formula & symmetry & functional & birefringence magnitude & refraction index \\
\hline
Mg5Mo4Re2O24 & P-1 & r2SCAN, of the electrons alone, at long wavelengths & 0.032 & 1.555 \\